Formula; Symmetry; System; Method; Result
InAlPAs; Pmn21; on the lattice of InGaPAs; LDA; calculated lowest direct band-gap energy E_dir 1.028 eV
Mg2C3; Pnnm; at 3 GPa; HSE; "calculated lowest direct band-gap energy E_dir 3.552 eV; median energy of optical transitions 6.040 eV"